Within GAM, a neutral V interstitial in Mg2VIn3S8 [R-3m] (28-atom cell, from the pure elements) (remark: doubtful: it includes the strain energy of another functional's geometry) is found to have a formation energy of 1.07 eV.
Within DFT-r2SCAN, a neutral Pb antisite on the Ni site in Na<sub>2</sub>NiPbO<sub>4</sub> [P2/m, no. 10] (32 atoms per supercell) is found to have a net spin moment of the cell of 6 μB and a largest spin moment on one atom of 1.672 μB.